Calculated properties

[r2SCAN+rVV10] CrSb3Se6S2 in No. 12: density = 5.358 g/cm³, mean distance to the nearest neighbour = 2.569 Å, lattice constant a = 12.91 Å, lattice constant b = 7.503 Å, lattice constant c = 7.468 Å, β of the conventional cell = 125.1 °
[PBEsol] CuLaSO in No. 160: density = 4.718 g/cm³, mean distance to the nearest neighbour = 2.038 Å, mean distance from O to its nearest neighbour = 1.820 Å, mean distance from S to its nearest neighbour = 2.076 Å [measured: CuLaSO (P4/nmm): density 6.14 g/cm³ (measured density)]
[r²SCAN] ordered Zn0.125Hg0.875Se0.5Te0.5 in No. 156: density = 7.523 g/cm³, mean distance to the nearest neighbour = 2.661 Å, lattice constant a = 8.925 Å, lattice constant c = 7.346 Å, mean distance from Zn to its 4 nearest neighbours = 2.564 Å, mean distance from Hg to its 4 nearest neighbours = 2.773 Å
[r²SCAN] PbSr2Ba2GeS8 in No. 6: density = 4.152 g/cm³, mean distance to the nearest neighbour = 2.552 Å, lattice constant a = 6.987 Å, lattice constant b = 6.911 Å, lattice constant c = 8.581 Å, β of the conventional cell = 107.8 °
[r²SCAN] alpha-titanium(III) oxide: density = 4.601 g/cm³, mean distance to the nearest neighbour = 2.015 Å, lattice constant a = 5.103 Å, lattice constant c = 13.80 Å, mean distance from Ti to its 6 nearest neighbours = 2.041 Å [measured: density 4.6 g/cm³ (trigonal), a = 5.148, c = 13.63 Å (corundum type)]
[PBEsol] Ta4Nb2V in P21/m: density = 13.44 g/cm³, mean distance to the nearest neighbour = 2.745 Å, lattice constant a = 7.048 Å, lattice constant b = 4.578 Å, lattice constant c = 7.943 Å, β of the conventional cell = 112.1 °
[r²SCAN] Zn6Au3PdNi2 in No. 107: density = 11.93 g/cm³, mean distance to the nearest neighbour = 2.586 Å, lattice constant a = 4.141 Å, lattice constant c = 19.59 Å, mean distance from Au to its 13 nearest neighbours = 2.824 Å, mean distance from Pd to its 13 nearest neighbours = 2.791 Å
[HSE06] PbCa4GeO8 in No. 65: density = 5.092 g/cm³, mean distance to the nearest neighbour = 2.012 Å, lattice constant a = 5.609 Å, lattice constant b = 11.86 Å, lattice constant c = 5.569 Å, mean distance from Ge to its 6 nearest neighbours = 1.878 Å
[r²SCAN] RhCoSb4 in No. 7: density = 8.494 g/cm³, mean distance to the nearest neighbour = 2.558 Å, lattice constant a = 6.583 Å, lattice constant b = 6.496 Å, lattice constant c = 6.640 Å, β of the conventional cell = 116.7 °
[HSE06] AlHgCdAgS4 in No. 40: density = 5.025 g/cm³, mean distance to the nearest neighbour = 2.378 Å, lattice constant a = 7.879 Å, lattice constant b = 7.996 Å, lattice constant c = 12.09 Å, mean distance from Cd to its 4 nearest neighbours = 2.512 Å
[r²SCAN] Co4Sc3LaGe2Si2 in No. 107: density = 5.796 g/cm³, mean distance to the nearest neighbour = 2.477 Å, lattice constant a = 5.450 Å, lattice constant c = 13.72 Å, mean distance from La to its 8 nearest neighbours = 3.039 Å, mean distance from Sc to its 8 nearest neighbours = 2.772 Å
[r²SCAN] MgTa2Se2S2 in Pnnm: density = 7.469 g/cm³, mean distance to the nearest neighbour = 2.512 Å, lattice constant a = 5.874 Å, lattice constant b = 13.37 Å, lattice constant c = 3.444 Å, mean distance from S to its 4 nearest neighbours = 2.479 Å
[r²SCAN] SnAlIr2Fe12 in No. 10: density = 9.658 g/cm³, mean distance to the nearest neighbour = 2.513 Å, lattice constant a = 7.226 Å, lattice constant b = 4.161 Å, lattice constant c = 7.277 Å, β of the conventional cell = 109.4 °
[PBEsol] ordered Li4Zn0.5Cd0.5N2 in No. 10: density = 3.253 g/cm³, mean distance to the nearest neighbour = 1.994 Å, lattice constant a = 6.240 Å, lattice constant b = 3.597 Å, lattice constant c = 6.903 Å, β of the conventional cell = 107.6 °
[HSE06] ordered B2CSe0.5S0.5 in No. 82: density = 4.021 g/cm³, mean distance to the nearest neighbour = 1.740 Å, mean distance from S to its 4 nearest neighbours = 1.986 Å, mean distance from Se to its 4 nearest neighbours = 2.039 Å
[r²SCAN] Zr5NbB5 in C2/m: density = 5.932 g/cm³, mean distance to the nearest neighbour = 2.377 Å, lattice constant a = 10.88 Å, lattice constant b = 4.828 Å, lattice constant c = 6.759 Å, β of the conventional cell = 108.0 °